Compound & Space group & Method & Result \\
\hline
MnV2SbO8 & Cmmm & r²SCAN+U & site-averaged Mn spin moment (incl. induced contributions) 4 μB; site-averaged V spin moment (incl. induced contributions) 1 μB \\
orthorhombic CaMo$_2$O$_4$ & Cmcm & r²SCAN & site-averaged Mo spin moment (incl. induced contributions) 2.62 μB \\